## LiAgIn2Se4 in P2221
DFT-HSE06 results
calculated E_gap: 1.67 eV

## tetragonal BeSi2P2 in I41/amd, tetragonal
DFT-r2SCAN results
calculated E_gap: 0.88 eV